DFT results

underdense amorphous InGaZnO<sub>4</sub> of density 5.53 g/cm³, Ga atom (bonded to 4 O; 3.02 Å from the defect) at interstitial H (charge +1; as a hydroxyl; nearest metals In at 2.6 Å, In at 2.6 Å, Zn at 2.8 Å, Ga at 3.0 Å and Ga at 3.0 Å); DFT-r2SCAN (remark: such values missed their lab check; a learned potential made the glass); quadrupole coupling C_Q of ⁷¹Ga 18.9 MHz; field-gradient asymmetry η 0.72